Simulation summary

PET-OMat-S (machine-learned potential) gives Al₃AsP₂ (P3m1) a C44 of 38.89 GPa, a Poisson's ratio (Hill) of 0.258, a Vickers hardness (empirical model) of 6.664 GPa, an aggregate compressional wave velocity V_P of 6.988 km s⁻¹, a v_t (polycrystal) of 3.988 km s⁻¹ and a Debye temperature from elastic wave velocities of 472.9 K.

SevenNet-l3i5 (machine-learned potential) gives intermetallic Rb₂BiPb₃ (R3̄m) a C44 of 5.72 GPa, a Poisson's ratio (Hill) of 0.375, an aggregate compressional wave velocity V_P of 2.158 km s⁻¹, a v_t (polycrystal) of 0.965 km s⁻¹ and a Debye temperature from elastic wave velocities of 96.21 K.

GFN1-xTB (tight binding) predicts that Ga3Al3PAs5 (P3m1) has a C44 of 26.75 GPa, a Poisson's ratio (Hill) of 0.285, a Vickers hardness (empirical model) of 4.484 GPa, an aggregate compressional wave velocity V_P of 4.820 km s⁻¹, a v_t (polycrystal) of 2.643 km s⁻¹ and a Debye temperature from elastic wave velocities of 310.1 K.

Experimentally, Ir (Fm-3m) has a C44 of 256 GPa (fcc, 298 K). r2SCAN gives face-centered cubic Ir a C44 of 264.8 GPa.

MACE-MPA-0+D3(BJ) (machine-learned potential) predicts that bismuth indium gallium oxide (BiIn₂GaO₆) (R3) has a C44 of 55.49 GPa, a Poisson's ratio (Hill) of 0.320, an aggregate compressional wave velocity V_P of 5.298 km s⁻¹, a v_t (polycrystal) of 2.725 km s⁻¹ and a Debye temperature from elastic wave velocities of 388.9 K.

PET-OMat-S+D3(BJ) (machine-learned potential) predicts that MgSiN₂ (P3m1) has a C44 of 65.07 GPa.

SevenNet-0 (machine-learned potential) gives Sc2Al2C2Si (R3m) a C44 of 24.14 GPa.

MACE-MPA-0 (machine-learned potential) gives NiAs-type MoN (P6₃/mmc) a C44 of 47.66 GPa, a Poisson's ratio (Hill) of 0.420, an aggregate compressional wave velocity V_P of 7.034 km s⁻¹, a v_t (polycrystal) of 2.605 km s⁻¹ and a Debye temperature from elastic wave velocities of 404.8 K.

MACE-MPA-0 (machine-learned potential) predicts that ZrVCN (P4/mmm) (on the lattice of ZrNbCN) has a C44 of 117.4 GPa, a Poisson's ratio (Hill) of 0.208, an aggregate compressional wave velocity V_P of 7.604 km s⁻¹, a v_t (polycrystal) of 4.615 km s⁻¹ and a Debye temperature from elastic wave velocities of 667.5 K.

MACE-MPA-0 (machine-learned potential) predicts that Co3PdGeSi3 (R3) has a C44 of 74.01 GPa.

SevenNet-l3i5 (machine-learned potential) gives lithium lanthanum ruthenium oxide (LiLaRu₂O₆) (P4/mmm) a C44 of 14.89 GPa, a Poisson's ratio (Hill) of 0.413, an aggregate compressional wave velocity V_P of 5.917 km s⁻¹, a v_t (polycrystal) of 2.281 km s⁻¹ and a Debye temperature from elastic wave velocities of 333.4 K.

PET-OMAD-S+D3(BJ) (machine-learned potential) gives CdGeBr₆ (R3) a C44 of 7.69 GPa and a Poisson's ratio (Hill) of 0.274.

PET-MAD-S 1.6 (machine-learned potential) gives W2BSi (P-6m2) a C44 of 211.4 GPa and a Poisson's ratio (Hill) of 0.257.

MACE-MPA-0 (machine-learned potential) gives HfNbO4 (I-4m2) a C44 of 30.55 GPa, a Poisson's ratio (Hill) of 0.365, an aggregate compressional wave velocity V_P of 5.358 km s⁻¹, a v_t (polycrystal) of 2.474 km s⁻¹ and a Debye temperature from elastic wave velocities of 346.1 K.

PET-OMat-S (machine-learned potential) gives HfSi₂C₃ (I4̄m2) a C44 of 16.77 GPa and a Poisson's ratio (Hill) of 0.372.

MACE-MPA-0+D3(BJ) (machine-learned potential) gives BaAl2HfO6 (P4/mmm) a C44 of 99.33 GPa.